Q: What does DD-PBE0 on r2SCAN geometries give for Zn interstitial in a-MgSiO3 (E_F at midgap) (remark: not checked against measurements; a learned potential made the glass)?
A: The lowest-energy charge state is 2 e.